| crystal | case | theory | remark | result |
|---|---|---|---|---|
| amorphous SiO2 surface with an OH density of 4.1 nm⁻² | reaction O-[C3H9Si]* + GaMe3 → O-GaMe2* + [C3H9Si]Me (GaMe3 = trimethylgallium) at a full inhibitor layer of (dimethylamino)trimethylsilane (bound by SiMe3(NMe2) + H* → SiC3H9* + C2H7N; 2.8 per nm²), 1.45 nm² cell, gas at 10 Pa | transition-state theory on rev-vdW-DF2//r2SCAN+rVV10 | not checked against measurements; one patch of a glass that a learned potential made; the slab has a lower form; with estimated vibrations | log10 of the net rate per site in s⁻¹ at 150 °C, ignoring competing reactions -25.0; log10 of the net rate per site in s⁻¹ at 250 °C, ignoring competing reactions -20.8; log10 of the net rate per site in s⁻¹ at 350 °C, ignoring competing reactions -17.9 |
| amorphous Ta2O5 with 4.7 OH per nm², carrying the product of O-H* + Ru(EtCp)(NC4H4) → O-Ru(EtCp)* + pyrrole | reaction Ru(EtCp)* + H2 → RuH* + EtCpH, 1.27 nm² cell, gas at 10 Pa | transition-state theory on ωB97M-V//r2SCAN+rVV10 | not checked against measurements; a lower path may exist; one patch of a glass that a learned potential made; the product can fall back, so it assumes a further step that takes 1 s; the slab has a lower form | log10 of the net rate per site in s⁻¹ at 150 °C, ignoring competing reactions -16.7; log10 of the net rate per site in s⁻¹ at 250 °C, ignoring competing reactions -13.9; log10 of the net rate per site in s⁻¹ at 350 °C, ignoring competing reactions -10.4; log10 of the net rate per site in s⁻¹ at 450 °C, ignoring competing reactions -8.0 |
| aminated monoclinic HfO2(001), with 3.8 bridging NH2 and 3.8 bridging OH per nm² | reaction [C6H6N]* + MoO2Cl2 → Cl* + [C6H6N]MoO2Cl at a full inhibitor layer of aniline (bound by aniline + NH2* → C6H6N* + NH3; 3.8 per nm²), less one molecule per cell,, 1.06 nm² cell, gas at 10 Pa | transition-state theory on rev-vdW-DF2//r2SCAN+rVV10 | not checked against measurements; in the adsorbed product the ligand only bridges to the surface; no saddle was found; the products lie above the transition state; the slab has a lower form; with estimated vibrations | log10 of the net rate per site in s⁻¹ at 250 °C, ignoring competing reactions 1.1; log10 of the net rate per site in s⁻¹ at 400 °C, ignoring competing reactions 1.9; log10 of the net rate per site in s⁻¹ at 550 °C, ignoring competing reactions 2.5 |
| amorphous MoO3 with 4.1 OH per nm² (a model of molybdenum's native oxide) | reaction Ru(EtCp)2 → C14H17Ru* + H* (by C-H scission; Ru(EtCp)2 = bis(ethylcyclopentadienyl)ruthenium) at a full inhibitor layer of butylphosphonic acid (bound by BuPO3H2 + OH* → PC4H10O3* + H2O; 3.4 per nm²), 1.46 nm² cell, gas at 10 Pa | transition-state theory on HSE06-D3(BJ)//r2SCAN+rVV10 | not checked against measurements; a structure isn't fully relaxed; from a constrained structure, not a true saddle; one patch of a glass that a learned potential made; the product can fall back, so it assumes a further step that takes 1 s; with estimated vibrations | log10 of the net rate per site in s⁻¹ at 150 °C, ignoring competing reactions -20.2; log10 of the net rate per site in s⁻¹ at 250 °C, ignoring competing reactions -17.8; log10 of the net rate per site in s⁻¹ at 350 °C, ignoring competing reactions -17.2 |
| W (110), bare | reaction [C2H6N]* + WF6 → F* + [C2H6N]WF5 at a full inhibitor layer of bis(dimethylamino)dimethylsilane (bound by SiMe2(NMe2)2 → SiC4H12N* + C2H6N*; 1.3 per nm²), 1.48 nm² cell, gas at 10 Pa | transition-state theory on optB88-vdW//r2SCAN+rVV10 | not checked against measurements; a lower path may exist; an unconfirmed saddle; other bonds change too; with estimated vibrations | log10 of the net rate per site in s⁻¹ at 250 °C, ignoring competing reactions 1.3; log10 of the net rate per site in s⁻¹ at 400 °C, ignoring competing reactions 0.9; log10 of the net rate per site in s⁻¹ at 550 °C, ignoring competing reactions 0.7 |
| clean TiN(100) | reaction RuCpEt(CO)2 → Ru(C5H5)(CO)2* + Et* (RuCpEt(CO)2 = dicarbonyl(cyclopentadienyl)(ethyl)ruthenium) at a full inhibitor layer of butanethiol (bound by BuSH → C4H9S* + ½ H2; 5.6 per nm²), 1.78 nm² cell, gas at 10 Pa | transition-state theory on rev-vdW-DF2//r2SCAN+rVV10 | not checked against measurements; from a constrained structure, not a true saddle; its electronic state is in doubt; the final products' energy is unknown; the reference layer relaxed to a lower form; with estimated vibrations | log10 of the net rate per site in s⁻¹ at 150 °C, ignoring competing reactions -65.4; log10 of the net rate per site in s⁻¹ at 250 °C, ignoring competing reactions -53.0; log10 of the net rate per site in s⁻¹ at 350 °C, ignoring competing reactions -44.5 |
| Cu (111), bare | reaction Ru(PhEt)(Et-chd) → Ru(PhEt)* + Et-chd* (Ru(PhEt)(Et-chd) = (1-ethyl-1,4-cyclohexadiene)(ethylbenzene)ruthenium) at a full inhibitor layer of acetylacetone (enol) (bound by Hacac → C5H7O2* + ½ H2; 2.7 per nm²), less one molecule per cell,, 1.48 nm² cell, gas at 10 Pa | transition-state theory on rev-vdW-DF2//r2SCAN+rVV10 | not checked against measurements; a by-product's leaving isn't counted; a spectator ligand has slipped on or left its metal; from a constrained structure, not a true saddle; the inhibitors move aside, over an unknown barrier; the product can fall back, so it assumes a further step that takes 1 s; the top may be a constrained point on the way into the layer; with estimated vibrations | log10 of the net rate per site in s⁻¹ at 150 °C, ignoring competing reactions -18.3; log10 of the net rate per site in s⁻¹ at 250 °C, ignoring competing reactions -17.1; log10 of the net rate per site in s⁻¹ at 350 °C, ignoring competing reactions -16.4 |
| amorphous Al2O3 surface with an OH density of 7.2 nm⁻² | reaction O-H* + SiHCl3 → O-SiCl3* + H2, 1.11 nm² cell, gas at 10 Pa | transition-state theory on ωB97M-V//r2SCAN+rVV10 | r2SCAN+rVV10 missed its lab check on sticking probabilities; a higher saddle may lie on the way; includes a surface proton's move; one patch of a glass that a learned potential made; other bonds change too; the slab has a lower form | log10 of the net rate per site in s⁻¹ at 150 °C, ignoring competing reactions 0.8; log10 of the net rate per site in s⁻¹ at 250 °C, ignoring competing reactions 0.4; log10 of the net rate per site in s⁻¹ at 350 °C, ignoring competing reactions 0.1; log10 of the net rate per site in s⁻¹ at 450 °C, ignoring competing reactions -0.1 |
| Ru (0001), bare | reaction Ru(tmm)(CO)3 → C7H5O3Ru* + H* (by C-H scission; Ru(tmm)(CO)3 = tricarbonyl(trimethylenemethane)ruthenium) at a full inhibitor layer of 1,3-diisopropylimidazol-2-ylidene (bound by IiPr → C9H15N2* + ½ H2; 1.9 per nm²), less one molecule per cell,, 1.57 nm² cell, gas at 10 Pa | transition-state theory on rev-vdW-DF2//r2SCAN+rVV10 | not checked against measurements; other bonds change too; with estimated vibrations | log10 of the net rate per site in s⁻¹ at 150 °C, ignoring competing reactions 4.2; log10 of the net rate per site in s⁻¹ at 250 °C, ignoring competing reactions 4.2; log10 of the net rate per site in s⁻¹ at 350 °C, ignoring competing reactions 4.1 |
| hydroxylated (0001) face of hexagonal wurtzite ZnO with OH in bridging positions at 5.6 groups per nm² | reaction [C6H6N]* + MoO2Cl2 → Cl* + [C6H6N]MoO2Cl at a full inhibitor layer of aniline (bound by aniline + OH* → C6H6N* + H2O; 4.9 per nm²), less one molecule per cell,, 1.44 nm² cell, gas at 10 Pa | transition-state theory on r2SCAN+rVV10 | not checked against measurements; an unconfirmed saddle; the polar slab has an unscreened field; with estimated vibrations | log10 of the net rate per site in s⁻¹ at 250 °C, ignoring competing reactions 3.2; log10 of the net rate per site in s⁻¹ at 400 °C, ignoring competing reactions 2.2; log10 of the net rate per site in s⁻¹ at 550 °C, ignoring competing reactions 1.5 |
| a-Si3N4 with 4.3 NH2/nm² and 4.3 NH/nm² | reaction C8H18O3P* + H2 → OctPO3H2 + H* at a full inhibitor layer of octylphosphonic acid (bound by OctPO3H2 + NH2* → PC8H18O3* + NH3; 4.3 per nm²), 1.16 nm² cell, gas at 10 Pa | transition-state theory on r2SCAN+rVV10 | this method missed its lab check on layers' densities and losses; its edge-sharing tetrahedra may be unusually reactive; one patch of a glass that a learned potential made; the slab has a lower form | log10 of the net rate per site in s⁻¹ at 150 °C, ignoring competing reactions -29.1; log10 of the net rate per site in s⁻¹ at 250 °C, ignoring competing reactions -22.7; log10 of the net rate per site in s⁻¹ at 350 °C, ignoring competing reactions -18.5; log10 of the net rate per site in s⁻¹ at 450 °C, ignoring competing reactions -15.5 |
| bare Pt(111) | reaction Ru(EtCp)(dmpd) → C14H19Ru* + H* (by C-H scission; Ru(EtCp)(dmpd) = (2,4-dimethylpentadienyl)(ethylcyclopentadienyl)ruthenium), 1.07 nm² cell, gas at 10 Pa | transition-state theory on r2SCAN+rVV10 | this method missed its lab check on sticking probabilities; a higher saddle may lie on the way; assumes that the H is carried off; crowded by its periodic images; its electronic state is in doubt; the adsorbed molecule has a nearly broken bond | log10 of the net rate per site in s⁻¹ at 150 °C, ignoring competing reactions 3.6; log10 of the net rate per site in s⁻¹ at 250 °C, ignoring competing reactions 4.1; log10 of the net rate per site in s⁻¹ at 350 °C, ignoring competing reactions 4.1; log10 of the net rate per site in s⁻¹ at 450 °C, ignoring competing reactions 4.1 |
| H-terminated Si0.5Ge0.5(100)-(2×1) (one H per dimer atom) | reaction MoCl5 → MoCl4* + Cl* (opening one of the surface's Si-Ge bonds), 1.22 nm² cell, gas at 10 Pa | transition-state theory on optB88-vdW//r2SCAN+rVV10 | r2SCAN+rVV10 missed its lab check on sticking probabilities; a higher saddle may lie on the way; its electronic state is in doubt; one random arrangement of the alloy; other bonds change too; the product can fall back, so it assumes a further step that takes 1 s; with estimated vibrations | log10 of the net rate per site in s⁻¹ at 150 °C, ignoring competing reactions -1.1; log10 of the net rate per site in s⁻¹ at 250 °C, ignoring competing reactions -1.9; log10 of the net rate per site in s⁻¹ at 350 °C, ignoring competing reactions -3.7; log10 of the net rate per site in s⁻¹ at 450 °C, ignoring competing reactions -5.0 |